Calculated properties

With r2SCAN, we obtain for CaPdSn2 intermetallic (space group Cmcm) a Vzz at the Ca nucleus of -1.24 ×10²¹ V/m², a ηQ(Ca) of 0.82, an abs(CQ) for Ca of 1.22 MHz, a highest ν_NQR(Ca) of 0.242 MHz, a Vzz at the Sn nucleus of 13.2 ×10²¹ V/m² and a ηQ(Sn) of 0.50.
Calculations on barium platinum ruthenium oxide (Ba2Pt3RuO12) (space group R-3m) with HSE06 yield a calculated Eg (one spin channel) of 0.43 eV.
With r2SCAN, we obtain for ZrCoAl (space group Pnma) a calculated bandgap of 0.00 eV.
Calculations on Cr3Ni7 intermetallic (space group C2/m) with r2SCAN yield a Cr 3d electron count per atom (filled states) of 5.1, an occupied Cr 3d band center relative to the Fermi level of -2.25 eV, a Ni 3d electron count per atom (filled states) of 8.8 and an occupied Ni 3d band center relative to the Fermi level of -2.14 eV.